First-principles data

Ga5N3As2 (C2)
functional: PBEsol
E_f: -0.29 eV/atom

AgAuGa₂Se₄ (I4̄, #82)
functional: PBEsol
E_f: -0.35 eV/atom

Zn3Sb2O6 (P21/c)
functional: optB86b-vdW
remark: doubtful: it includes the strain energy of another functional's geometry
E_f: -1.50 eV/atom

LuMn2C2 (Fddd)
functional: HSE06
E_f: 0.40 eV/atom

Ba₄BiOP (I4mm, #107)
functional: PBEsol
E_f: -1.50 eV/atom

AlH₆LiRb₂ (Fm3̄m, #225)
functional: PBEsol
E_f: -0.29 eV/atom

Mn₃Ni₂ (P4/mmm, #123)
functional: r2SCAN+rVV10
remark: doubtful: it includes the strain energy of another functional's geometry
E_f: -0.21 eV/atom

CdSiP2 (I-42d)
functional: PBEsol
E_f: -0.21 eV/atom
experimental value: formation enthalpy = -108.8 kJ/mol

Cd₈O₂S₅Se (Pm, #6)
functional: HSE06
E_f: -0.80 eV/atom

O₄SbTl (Cmmm, #65)
functional: r2SCAN
E_f: -1.25 eV/atom

NbPtS2TeSe (P1)
functional: GAM
remark: doubtful: it includes the strain energy of another functional's geometry
E_f: -0.18 eV/atom

AgAlSc (P6̄2c, #190)
functional: r2SCAN
E_f: -0.40 eV/atom

AsNPd (P2₁3, #198)
functional: PET-MAD-S 1.6 (machine-learned potential)
E_f: 0.17 eV/atom

Cl₄Cs₂I₂Sn (I4/mmm, #139)
functional: rSCAN
remark: doubtful: it includes the strain energy of another functional's geometry
E_f: -1.55 eV/atom

Cu₄Pt (I4/mmm, #139)
functional: BEEF-vdW
remark: doubtful: it includes the strain energy of another functional's geometry
E_f: -0.03 eV/atom

AgCu₉ (Pmmm, #47)
functional: WC
remark: doubtful: it includes the strain energy of another functional's geometry
E_f: 0.04 eV/atom

CoLaPdSb₂ (P4/nmm, #129)
functional: HSE06
remark: doubtful: it includes the strain energy of another functional's geometry
E_f: -0.82 eV/atom

AlY₄Zn₅ (Amm2, #38)
functional: r2SCAN
E_f: -0.43 eV/atom

ordered Sn₀.₂Ge₀.₈Se₀.₅S₀.₁Te₀.₄ (Amm2, #38)
functional: LDA
remark: doubtful: it includes the strain energy of another functional's geometry
E_f: -0.16 eV/atom

Co₃CuNi₄ (P2/m, #10)
functional: SevenNet-l3i5 (machine-learned potential)
E_f: 0.01 eV/atom

CoIn₃ (P4₂/mnm, #136)
functional: PBEsol
E_f: -0.07 eV/atom

NiO₆Y₂Zn (R3̄, #148)
functional: vdW-DF2
remark: doubtful: it includes the strain energy of another functional's geometry
E_f: -2.52 eV/atom

Sr4SiGeO8 (Cmmm)
functional: MACE-MPA-0 (machine-learned potential)
E_f: -2.76 eV/atom

In3Ga5Al2As2Sb8 (Pm)
functional: r2SCAN
E_f: -0.24 eV/atom